First-principles data

| compound | space group | system | theory | remark | result |
|---|---|---|---|---|---|
| alpha-quartz SiO2 | P3221 | Ir on Si's site, charge +2, spin 1/2, about C2 symmetry, nucleus: O with 1 Si at 1.74 Å and 1 Ir at 1.77 Å, 1.77 Å from the atom with the most spin, mean of 2 alike | PBEsol on HSE06 geometries | - | isotropic ¹⁷O hyperfine coupling a -3.44 MHz; axial ¹⁷O hyperfine coupling b (A∥ = a + 2b) -19.2 MHz; quadrupole coupling eQVzz/h of ¹⁷O -6.23 MHz; net spin on the atom (in its Voronoi cell) 0.109 electrons |
| corundum (alumina) | - | chlorine-on-oxygen substitution adjacent to an oxygen vacancy, charge 0, spin 1/2, about C1 symmetry, nucleus: O with 4 Al at 1.85 to 2.05 Å, 2.95 Å from the atom with the most spin | DFT-HSE06 | - | isotropic ¹⁷O hyperfine coupling a -38.8 MHz; axial ¹⁷O hyperfine coupling b (A∥ = a + 2b) -5.30 MHz; quadrupole coupling eQVzz/h of ¹⁷O 2.76 MHz; field-gradient asymmetry η 0.40; net spin on the atom (in its Voronoi cell) 0.040 electrons; net s spin on the atom (in its PAW sphere) 0.004 electrons |
| HZO | Pc, #7 | silicon-on-hafnium substitution, polar orthorhombic phase, Hf and Zr in alternate (001) planes, charge +1, spin 1/2, about C1 symmetry, nucleus: O with 1 Si at 1.62 Å, 1 Zr at 2.33 Å and 1 Hf at 2.35 Å, 2.95 Å from the atom with the most spin | DFT-HSE06 | - | isotropic ¹⁷O hyperfine coupling a -3.19 MHz; axial ¹⁷O hyperfine coupling b (A∥ = a + 2b) -2.45 MHz; quadrupole coupling eQVzz/h of ¹⁷O -4.06 MHz; field-gradient asymmetry η 0.71; net spin on the atom (in its Voronoi cell) 0.013 electrons; net s spin on the atom (in its PAW sphere) 0.001 electrons |
| bixbyite indium oxide | - | iron-on-indium substitution, charge 0, spin 5/2, on the In site with 6 O at a mean 2.19 Å, about C2 symmetry, nucleus: O with 1 Fe at 2.02 Å and 3 In at 2.21 to 2.24 Å, 2.02 Å from the atom with the most spin, mean of 2 alike | DD-PBE0 on HSE06 geometries | - | isotropic ¹⁷O hyperfine coupling a -11.5 MHz; axial ¹⁷O hyperfine coupling b (A∥ = a + 2b) -2.55 MHz; quadrupole coupling eQVzz/h of ¹⁷O 1.66 MHz; net spin on the atom (in its Voronoi cell) 0.119 electrons |
| wurtzite zinc oxide | - | nitrogen-on-oxygen substitution adjacent to an oxygen vacancy, charge +2, spin 1/2, about Cs symmetry, nucleus: O with 4 Zn at 1.94 to 1.97 Å, 3.29 Å from the atom with the most spin, mean of 2 alike | DFT-HSE06 | - | isotropic ¹⁷O hyperfine coupling a -0.35 MHz; axial ¹⁷O hyperfine coupling b (A∥ = a + 2b) -2.14 MHz; quadrupole coupling eQVzz/h of ¹⁷O 0.33 MHz; field-gradient asymmetry η 0.71; net spin on the atom (in its Voronoi cell) 0.010 electrons; net p spin on the atom (in its PAW sphere) 0.009 electrons |
| rutile titanium dioxide | P4_2/mnm, #136 | oxygen vacancy, charge +1, spin 1/2, about Cs symmetry, nucleus: O with 3 Ti at 1.87 to 1.99 Å, 1.99 Å from the atom with the most spin | DD-PBE0 on HSE06 geometries | the defect's images may have set the spin's place; its structure isn't quite that of the measured centre | isotropic ¹⁷O hyperfine coupling a 6.11 MHz; axial ¹⁷O hyperfine coupling b (A∥ = a + 2b) -3.02 MHz; net spin on the atom (in its Voronoi cell) 0.016 electrons |
| monoclinic gallium oxide | - | chromium-on-gallium substitution, charge +2, spin 1/2, on the Ga site with 4 O at a mean 1.84 Å, about Cs symmetry, nucleus: O with 1 Cr at 1.71 Å and 2 Ga at 1.92 to 2.13 Å, 1.71 Å from the atom with the most spin, mean of 2 alike | PBEsol on HSE06 geometries | - | isotropic ¹⁷O hyperfine coupling a 3.39 MHz; axial ¹⁷O hyperfine coupling b (A∥ = a + 2b) -8.66 MHz; net spin on the atom (in its Voronoi cell) 0.018 electrons |
| monoclinic hafnium oxide | - | magnesium-on-hafnium substitution adjacent to an oxygen vacancy, charge -1, spin 1/2, on the O site with 3 Hf at a mean 2.08 Å, about C1 symmetry, nucleus: O with 2 Hf at 1.99 to 2.01 Å and 1 Mg at 2.11 Å, 3.63 Å from the atom with the most spin | DFT-HSE06 | - | isotropic ¹⁷O hyperfine coupling a -12.5 MHz; axial ¹⁷O hyperfine coupling b (A∥ = a + 2b) -2.14 MHz; quadrupole coupling eQVzz/h of ¹⁷O 1.04 MHz; field-gradient asymmetry η 0.28; net spin on the atom (in its Voronoi cell) 0.031 electrons; net s spin on the atom (in its PAW sphere) 0.001 electrons |
| InGaZnO4 | P2/m | Li on Zn's site next to N on O's site, Ga and Zn ordered in rows, charge -1, spin 1/2, on the O site with 2 Ga and 2 Zn at a mean 2.03 Å, about Cs symmetry, nucleus: O with 2 Ga at 1.85 to 2.09 Å, 1 Zn at 1.95 Å and 1 Li at 1.99 Å, 2.78 Å from the atom with the most spin, mean of 2 alike | PBEsol on HSE06 geometries | - | isotropic ¹⁷O hyperfine coupling a -11.0 MHz; axial ¹⁷O hyperfine coupling b (A∥ = a + 2b) -6.12 MHz; quadrupole coupling eQVzz/h of ¹⁷O -3.00 MHz; net spin on the atom (in its Voronoi cell) 0.036 electrons |